Computed values

We ran r²SCAN on AmClF₂ (space group No. 63) and found that its effective mass of holes in the b direction is 2.2 m_0, its hole effective mass along the a axis is 5.7 m_0 and its m_h* (∥ c) is 33 m_0. We ran r²SCAN on BaAlF6 (space group R-3m) and found that its K_0 is 61 GPa.